Relaxed structures from a DFT study of Pd on Si's site at the 30° Shockley partial in Si (Fd-3m)

They can include metastable forms and reference structures, such as a clean host or a free molecule. Learned potentials proposed many of the starting structures, and made any amorphous part.

The defect in the dipole's cell (PdSi575, charge -2), relaxed in r2SCAN:
576
Lattice="20.5541 -18.8822 0.9265 19.5229 18.8822 -0.7957 0 0 15.3992" pbc="T T T"
Si 11.984 6.651 -0.263
Si 11.991 9.031 -0.306
Si 27.568 9.816 -0.276
Si 25.382 6.667 -0.184
Si 25.361 9.015 -0.19
Si 14.233 9.81 -0.195
Si 14.257 12.177 -0.175
Si 16.55 3.531 -0.081
Si 23.226 3.528 -0.071
Si 16.499 5.887 -0.146
Si 23.171 5.88 -0.126
Si 18.725 6.667 -0.121
Si 18.706 9.024 -0.137
Si 20.93 9.807 -0.136
Si 20.939 12.164 -0.108
Si 23.159 12.949 -0.136
Si 16.499 12.954 -0.114
Si 23.195 15.306 -0.07
Si 21.018 2.74 -0.042
Si 16.559 15.314 -0.044
Si 18.801 16.107 -0.02
Si 12.38 -0.413 0.142
Si 18.917 -0.399 0.087
Si 25.547 -0.399 0.107
Si 14.551 0.387 0.072
Si 21.122 0.385 0.068
Si 19.052 -2.753 0.187
Si 12.424 -2.781 0.266
Si 25.752 -2.746 0.277
Si 28.094 -6.657 0.424
Si 10.289 -6.04 0.43
Si 10.286 -3.731 0.433
Si 8.049 -6.734 0.548
Si 30.351 -3.514 0.504
Si 30.341 -5.877 0.56
Si 5.879 -2.774 0.666
Si 32.601 -2.738 0.846
Si 5.954 -0.392 0.845
Si 3.79 0.411 0.933
Si 39.543 -0.406 1.055
Si 37.347 0.392 1.098
Si 32.787 -0.386 1.249
Si 4.063 2.766 1.158
Si 6.331 3.532 1.243
Si 6.376 5.897 1.323
Si 33.095 3.588 1.406
Si 33.121 5.928 1.46
Si 8.625 6.65 1.526
Si 30.884 2.844 1.609
Si 28.698 6.687 1.578
Si 28.687 9.03 1.614
Si 10.884 9.821 1.607
Si 9.187 -0.626 1.714
Si 10.949 2.694 1.684
Si 26.551 3.511 1.747
Si 13.135 5.879 1.689
Si 26.5 5.871 1.722
Si 15.356 9.028 1.743
Si 24.253 9.799 1.743
Si 13.173 3.516 1.767
Si 19.841 5.88 1.813
Si 15.367 6.667 1.764
Si 22.058 6.664 1.799
Si 22.036 9.017 1.785
Si 17.589 9.809 1.785
Si 24.254 12.148 1.77
Si 17.606 12.169 1.813
Si 19.836 12.954 1.827
Si 28.766 -0.399 1.913
Si 17.678 2.742 1.868
Si 24.342 2.742 1.858
Si 19.895 3.525 1.871
Si 19.889 15.312 1.897
Si 22.114 16.11 1.878
Si 15.597 -0.403 2.046
Si 22.233 -0.403 2.011
Si 11.246 0.367 2.039
Si 17.801 0.389 2.01
Si 24.419 0.389 1.992
Si 17.953 -16.12 2.078
Si 20.18 -15.322 2.069
Si 20.235 -12.965 2.144
Si 20.179 -3.538 2.124
Si 15.726 -2.758 2.132
Si 22.394 -2.755 2.133
Si 15.81 -12.169 2.192
Si 22.465 -12.178 2.167
Si 15.817 -9.819 2.222
Si 22.486 -9.819 2.2
Si 18.033 -9.032 2.19
Si 18.015 -6.679 2.181
Si 24.71 -6.676 2.235
Si 13.569 -5.913 2.239
Si 20.231 -5.893 2.176
Si 13.528 -3.558 2.192
Si 26.903 -3.525 2.243
Si 30.842 0.585 2.232
Si 11.384 -9.079 2.335
Si 24.718 -9.038 2.252
Si 26.942 -5.887 2.32
Si 9.172 -2.886 2.325
Si 29.134 -2.711 2.33
Si 29.201 -9.85 2.416
Si 11.375 -6.739 2.364
Si 31.461 -6.69 2.502
Si 6.943 -5.958 2.492
Si 6.963 -3.619 2.541
Si 33.704 -5.912 2.673
Si 33.753 -3.545 2.745
Si 7.259 0.366 2.694
Si 36.017 -2.778 2.82
Si 2.718 -0.403 2.85
Si 0.527 0.399 2.897
Si 36.278 -0.418 3.019
Si 34.106 0.376 3.09
Si 7.477 2.707 3.151
Si 34.188 2.756 3.283
Si 32.02 6.704 3.406
Si 9.747 3.434 3.541
Si 29.783 3.698 3.506
Si 9.752 5.826 3.486
Si 29.78 6.009 3.521
Si 11.991 6.641 3.594
Si 11.996 9.018 3.557
Si 27.582 9.802 3.566
Si 14.316 2.734 3.734
Si 27.641 2.753 3.689
Si 16.493 5.882 3.705
Si 23.178 5.883 3.722
Si 18.719 6.665 3.729
Si 25.393 6.668 3.654
Si 18.705 9.023 3.712
Si 25.367 9.019 3.654
Si 14.233 9.81 3.659
Si 20.929 9.808 3.713
Si 14.256 12.179 3.683
Si 20.945 12.166 3.74
Si 16.498 12.953 3.743
Si 23.166 12.956 3.708
Si 27.693 0.383 3.84
Si 21.021 2.742 3.807
Si 16.542 3.524 3.772
Si 23.229 3.53 3.777
Si 16.553 15.313 3.818
Si 23.216 15.313 3.773
Si 18.792 16.106 3.837
Si 18.938 -0.397 3.938
Si 25.514 -0.398 3.938
Si 21.133 0.388 3.925
Si 21.272 -16.115 3.986
Si 16.873 -15.321 4.028
Si 23.515 -15.32 4.017
Si 19.056 -2.752 4.038
Si 12.226 -0.431 4.049
Si 14.439 0.383 3.954
Si 16.911 -12.964 4.099
Si 23.574 -12.96 4.095
Si 19.131 -12.175 4.078
Si 19.143 -9.818 4.112
Si 21.367 -9.033 4.121
Si 21.352 -6.676 4.111
Si 16.902 -5.896 4.108
Si 23.577 -5.895 4.145
Si 16.849 -3.543 4.058
Si 23.527 -3.539 4.084
Si 12.417 -2.778 4.124
Si 25.748 -2.745 4.131
Si 25.817 -12.184 4.165
Si 12.505 -9.845 4.233
Si 25.844 -9.816 4.192
Si 14.709 -9.036 4.157
Si 14.692 -6.686 4.153
Si 28.085 -9.035 4.314
Si 28.093 -6.655 4.272
Si 10.246 -5.921 4.286
Si 10.227 -3.559 4.297
Si 30.338 -3.449 4.319
Si 8.046 -6.733 4.396
Si 30.335 -5.84 4.374
Si 5.921 -2.792 4.509
Si 6.135 -0.429 4.631
Si 32.63 -2.739 4.662
Si 3.929 0.393 4.736
Si 30.918 0.6 4.693
Si 39.498 -0.406 4.941
Si 32.981 -0.402 4.997
Si 37.306 0.394 4.996
Si 4.082 2.758 4.998
Si 6.345 3.523 5.077
Si 33.127 3.604 5.232
Si 6.385 5.892 5.165
Si 30.924 2.857 5.34
Si 33.134 5.942 5.308
Si 8.631 6.652 5.372
Si 10.875 9.849 5.447
Si 13.128 5.863 5.546
Si 28.691 6.722 5.482
Si 28.685 9.057 5.489
Si 10.921 2.68 5.55
Si 13.159 3.497 5.625
Si 26.541 3.545 5.615
Si 26.494 5.898 5.578
Si 15.361 6.658 5.615
Si 22.059 6.666 5.645
Si 15.356 9.021 5.592
Si 22.035 9.018 5.633
Si 17.59 9.804 5.636
Si 24.249 9.806 5.584
Si 24.248 12.152 5.62
Si 28.976 -0.354 5.7
Si 17.681 2.744 5.715
Si 24.341 2.746 5.71
Si 19.896 3.527 5.719
Si 19.842 5.882 5.66
Si 17.613 12.164 5.662
Si 19.842 12.953 5.674
Si 19.899 15.311 5.741
Si 22.126 16.109 5.719
Si 17.819 0.392 5.842
Si 17.952 -16.118 5.939
Si 20.179 -15.318 5.926
Si 15.626 -0.402 5.857
Si 22.244 -0.399 5.871
Si 24.44 0.392 5.857
Si 20.234 -12.96 5.997
Si 15.821 -12.159 6.039
Si 22.464 -12.17 6.02
Si 18.038 -9.026 6.043
Si 18.017 -6.673 6.036
Si 20.234 -5.889 6.031
Si 13.536 -3.559 6.043
Si 20.18 -3.534 5.977
Si 15.734 -2.756 5.976
Si 22.395 -2.751 5.99
Si 11.09 0.347 5.99
Si 15.822 -9.81 6.073
Si 22.489 -9.81 6.051
Si 24.723 -9.027 6.105
Si 24.72 -6.662 6.086
Si 13.577 -5.912 6.083
Si 26.922 -3.5 6.094
Si 11.387 -9.073 6.163
Si 11.38 -6.736 6.166
Si 26.955 -5.869 6.169
Si 29.161 -2.682 6.174
Si 29.202 -9.846 6.266
Si 31.442 -6.647 6.345
Si 6.938 -5.963 6.346
Si 9.145 -2.876 6.303
Si 6.945 -3.625 6.42
Si 33.694 -5.898 6.526
Si 33.732 -3.531 6.606
Si 2.785 -0.403 6.646
Si 7.092 0.395 6.648
Si 35.997 -2.767 6.675
Si 0.595 0.4 6.705
Si 36.173 -0.401 6.907
Si 9.141 -0.623 6.96
Si 33.971 0.416 6.996
Si 7.447 2.726 7.022
Si 34.159 2.78 7.143
Si 29.845 3.56 7.338
Si 9.745 5.834 7.34
Si 32.028 6.714 7.256
Si 9.731 3.445 7.397
Si 29.824 5.913 7.36
Si 11.984 6.653 7.438
Si 11.99 9.034 7.397
Si 27.568 9.821 7.424
Si 27.655 2.774 7.533
Si 25.373 6.694 7.498
Si 25.355 9.035 7.498
Si 14.233 9.811 7.503
Si 14.258 12.177 7.526
Si 27.853 0.428 7.641
Si 14.331 2.733 7.582
Si 16.549 3.531 7.621
Si 23.224 3.53 7.629
Si 16.499 5.888 7.555
Si 23.171 5.884 7.571
Si 18.725 6.668 7.58
Si 18.707 9.024 7.565
Si 20.931 9.808 7.565
Si 20.939 12.165 7.593
Si 23.16 12.95 7.564
Si 16.501 12.954 7.585
Si 23.195 15.306 7.631
Si 21.018 2.741 7.656
Si 16.562 15.314 7.657
Si 18.804 16.108 7.678
Si 21.289 -16.113 7.831
Si 12.377 -0.413 7.845
Si 18.922 -0.396 7.794
Si 25.64 -0.379 7.754
Si 14.547 0.386 7.777
Si 21.129 0.387 7.782
Si 16.861 -15.319 7.883
Si 23.528 -15.32 7.858
Si 23.582 -12.959 7.939
Si 19.13 -12.172 7.931
Si 16.849 -3.536 7.912
Si 23.546 -3.522 7.934
Si 19.059 -2.749 7.894
Si 16.909 -12.96 7.952
Si 25.824 -12.185 8.01
Si 19.149 -9.814 7.963
Si 25.848 -9.814 8.041
Si 14.708 -9.034 8.009
Si 21.373 -9.026 7.973
Si 14.686 -6.684 8.007
Si 21.364 -6.667 7.962
Si 16.897 -5.89 7.961
Si 23.59 -5.881 7.997
Si 12.423 -2.781 7.967
Si 25.772 -2.729 7.987
Si 12.494 -9.822 8.084
Si 28.093 -6.643 8.128
Si 10.289 -6.038 8.13
Si 10.285 -3.729 8.133
Si 28.086 -9.026 8.164
Si 8.049 -6.73 8.248
Si 30.327 -5.813 8.234
Si 30.32 -3.415 8.203
Si 5.88 -2.775 8.367
Si 32.608 -2.717 8.531
Si 5.952 -0.392 8.545
Si 3.788 0.411 8.635
Si 39.566 -0.406 8.749
Si 37.381 0.396 8.793
Si 32.859 -0.373 8.922
Si 4.063 2.767 8.859
Si 6.331 3.535 8.943
Si 6.377 5.901 9.024
Si 33.116 3.61 9.108
Si 33.136 5.947 9.162
Si 8.626 6.658 9.226
Si 30.904 2.893 9.298
Si 28.703 6.712 9.295
Si 28.69 9.049 9.321
Si 10.877 9.856 9.293
Si 9.184 -0.626 9.416
Si 10.948 2.694 9.384
Si 26.529 3.597 9.437
Si 13.134 5.881 9.388
Si 26.49 5.932 9.405
Si 15.356 9.031 9.443
Si 24.254 9.799 9.444
Si 24.353 2.75 9.549
Si 13.172 3.517 9.467
Si 19.842 5.88 9.513
Si 15.366 6.669 9.464
Si 22.06 6.664 9.499
Si 22.037 9.017 9.485
Si 17.589 9.811 9.486
Si 24.254 12.147 9.471
Si 17.605 12.171 9.514
Si 19.836 12.955 9.527
Si 17.68 2.743 9.568
Si 19.898 3.525 9.572
Si 19.887 15.313 9.598
Si 22.113 16.108 9.579
Si 15.598 -0.402 9.747
Si 22.302 -0.387 9.697
Si 28.83 -0.307 9.667
Si 11.243 0.367 9.74
Si 17.802 0.39 9.712
Si 24.519 0.398 9.687
Si 17.963 -16.117 9.782
Si 20.187 -15.317 9.769
Si 20.24 -12.959 9.846
Si 20.2 -3.526 9.828
Si 15.728 -2.756 9.833
Si 22.422 -2.74 9.846
Si 30.935 0.632 9.84
Si 15.822 -12.155 9.893
Si 22.47 -12.171 9.867
Si 15.826 -9.807 9.923
Si 22.493 -9.809 9.901
Si 18.042 -9.022 9.891
Si 18.025 -6.668 9.883
Si 24.725 -6.657 9.94
Si 13.572 -5.908 9.941
Si 20.244 -5.881 9.879
Si 13.53 -3.555 9.893
Si 11.389 -9.068 10.039
Si 24.725 -9.023 9.955
Si 26.955 -5.858 10.028
Si 26.927 -3.488 9.96
Si 9.171 -2.887 10.025
Si 29.202 -9.838 10.118
Si 11.377 -6.731 10.065
Si 29.142 -2.639 10.073
Si 31.445 -6.641 10.195
Si 6.944 -5.96 10.194
Si 6.962 -3.621 10.242
Si 33.701 -5.901 10.366
Si 33.746 -3.539 10.444
Si 7.255 0.366 10.395
Si 36.015 -2.771 10.513
Si 2.716 -0.404 10.553
Si 0.525 0.4 10.603
Si 36.312 -0.417 10.705
Si 34.151 0.374 10.781
Si 7.476 2.708 10.851
Si 34.188 2.751 10.986
Si 32.029 6.714 11.109
Si 9.746 3.436 11.239
Si 29.795 3.701 11.215
Si 9.752 5.829 11.184
Si 29.796 6.007 11.228
Si 11.991 9.034 11.244
Si 27.62 2.845 11.344
Si 11.987 6.652 11.285
Si 27.583 9.802 11.276
Si 14.317 2.735 11.433
Si 16.494 5.883 11.404
Si 23.181 5.881 11.421
Si 18.721 6.665 11.429
Si 25.394 6.67 11.365
Si 18.705 9.023 11.412
Si 25.367 9.019 11.359
Si 14.23 9.818 11.356
Si 20.93 9.808 11.414
Si 14.249 12.187 11.382
Si 20.944 12.166 11.44
Si 16.493 12.957 11.442
Si 23.167 12.951 11.412
Si 21.029 2.742 11.504
Si 16.543 3.525 11.471
Si 23.238 3.528 11.477
Si 16.545 15.317 11.516
Si 23.216 15.31 11.475
Si 18.786 16.108 11.536
Si 18.96 -0.395 11.626
Si 21.163 0.389 11.608
Si 27.814 0.552 11.613
Si 21.273 -16.113 11.688
Si 16.87 -15.319 11.728
Si 23.516 -15.317 11.718
Si 19.063 -2.749 11.736
Si 12.226 -0.431 11.749
Si 25.646 -0.333 11.655
Si 14.439 0.385 11.653
Si 16.915 -12.962 11.8
Si 23.577 -12.957 11.795
Si 19.134 -12.169 11.779
Si 19.151 -9.811 11.813
Si 21.376 -9.02 11.823
Si 21.37 -6.66 11.813
Si 16.906 -5.892 11.807
Si 16.855 -3.54 11.757
Si 23.581 -3.504 11.794
Si 12.417 -2.777 11.824
Si 25.819 -12.177 11.865
Si 12.511 -9.839 11.934
Si 25.85 -9.807 11.893
Si 14.714 -9.031 11.858
Si 14.696 -6.682 11.854
Si 23.598 -5.868 11.85
Si 25.813 -2.691 11.868
Si 28.088 -9.016 12.015
Si 28.106 -6.63 11.982
Si 10.246 -5.92 11.988
Si 10.227 -3.559 11.997
Si 8.047 -6.733 12.101
Si 30.337 -5.786 12.079
Si 30.324 -3.382 12.094
Si 5.919 -2.793 12.209
Si 30.894 0.469 12.234
Si 6.131 -0.43 12.333
Si 32.636 -2.732 12.361
Si 3.924 0.393 12.439
Si 39.487 -0.405 12.648
Si 32.994 -0.402 12.653
Si 37.292 0.393 12.706
Si 4.082 2.758 12.698
Si 6.345 3.523 12.776
Si 33.081 3.568 12.925
Si 6.385 5.892 12.863
Si 30.899 2.722 13.013
Si 33.123 5.913 13.006
Si 8.63 6.653 13.07
Si 10.876 9.851 13.141
Si 10.921 2.681 13.248
Si 13.126 5.869 13.24
Si 28.697 6.702 13.19
Si 28.688 9.041 13.194
Si 13.158 3.501 13.321
Si 26.548 3.534 13.328
Si 26.497 5.885 13.291
Si 15.36 6.661 13.313
Si 22.062 6.663 13.345
Si 15.354 9.025 13.29
Si 22.036 9.015 13.333
Si 17.588 9.806 13.334
Si 24.253 9.796 13.294
Si 24.249 12.144 13.324
Pd 29.029 -0.301 13.419
Si 17.684 2.744 13.413
Si 24.346 2.744 13.412
Si 19.9 3.526 13.417
Si 19.844 5.881 13.359
Si 17.609 12.166 13.36
Si 19.84 12.953 13.373
Si 19.894 15.311 13.439
Si 22.123 16.109 13.419
Si 17.828 0.391 13.53
Si 24.456 0.39 13.547
Si 17.946 -16.118 13.639
Si 20.175 -15.318 13.626
Si 15.633 -0.402 13.55
Si 22.259 -0.396 13.559
Si 20.235 -12.959 13.697
Si 15.809 -12.173 13.738
Si 22.465 -12.166 13.719
Si 18.034 -9.031 13.742
Si 18.016 -6.677 13.735
Si 20.234 -5.89 13.728
Si 13.536 -3.56 13.741
Si 20.185 -3.534 13.673
Si 15.733 -2.757 13.673
Si 22.402 -2.749 13.686
Si 11.09 0.348 13.688
Si 15.818 -9.821 13.773
Si 22.495 -9.805 13.75
Si 24.729 -9.014 13.804
Si 24.741 -6.646 13.788
Si 13.576 -5.913 13.783
Si 27.023 -3.438 13.828
Si 11.386 -9.077 13.864
Si 11.38 -6.739 13.867
Si 26.973 -5.822 13.875
Si 29.203 -9.845 13.963
Si 31.44 -6.65 14.037
Si 6.937 -5.963 14.048
Si 9.145 -2.876 14.003
Si 29.267 -2.558 14.011
Si 6.945 -3.625 14.12
Si 33.688 -5.895 14.23
Si 33.728 -3.528 14.306
Si 7.093 0.395 14.347
Si 35.988 -2.766 14.377
Si 2.776 -0.403 14.35
Si 0.583 0.399 14.411
Si 36.127 -0.399 14.613
Si 9.143 -0.623 14.659
Si 33.908 0.408 14.697
Si 7.448 2.726 14.721
Si 34.138 2.769 14.835
Si 29.821 3.456 15.018
Si 9.745 5.833 15.037
Si 32.01 6.684 14.951
Si 9.732 3.444 15.096
Si 29.817 5.836 15.056
Si 27.637 2.643 15.225
Si 27.743 0.268 15.275
Si 14.331 2.735 15.279
Si 21.284 -16.115 15.53
Si 16.843 -15.328 15.581
Si 23.525 -15.322 15.557
Si 16.9 -12.97 15.65
Si 23.579 -12.962 15.638
Si 19.123 -12.179 15.63
Si 16.844 -3.542 15.608
Si 23.535 -3.541 15.63
Si 25.821 -12.19 15.708
Si 19.143 -9.822 15.662
Si 25.846 -9.82 15.738
Si 14.699 -9.048 15.707
Si 21.366 -9.035 15.671
Si 14.681 -6.695 15.705
Si 21.355 -6.679 15.659
Si 16.892 -5.897 15.658
Si 23.579 -5.896 15.691
Si 12.485 -9.846 15.782
Si 28.083 -9.036 15.861
